DFT results

B2 PdTi [Pm-3m]
functional: DFT (PBEsol)
formation energy: -0.48 eV/atom

Hf1 S1 Se1 [P3m1]
functional: HSE06@PBE
computed E_gap: 1.35 eV

N1 Te2 Ti1 Zr1, isolated sheet
functional: DFT (PBE)
DOS near E_F (about ±0.2 eV): 0.379 states/eV per atom

ordered SnS1.75Se0.25 [P3m1], ε_[0001] = +1.5%, uniaxial
functional: r2SCAN+D3(BJ)
conduction-band effective mass: 0.37 m0

Pb3 S1 Se2 Sn1 Te1 [Fmm2]
functional: DFT (PBE)
remark: doubtful: it includes the strain energy of another functional's geometry
energy relative to the Pmmm ordering: 5.587 meV/atom

Hf1 Se6 Zr2 [P-3m1], P = 2 GPa
functional: DFT (r2SCAN)
computed E_gap: 0.00 eV

2H-Si0.5Ge0.5
functional: DFT (r2SCAN)
remark: doubtful: it includes the strain energy of another functional's geometry
formation energy: 0.04 eV/atom

alpha-NaVO2, (001) in-plane biaxial strain of +1.5%
functional: PBE+U
remark: not the ground state
magnetic moment: 0.50 μ_B/atom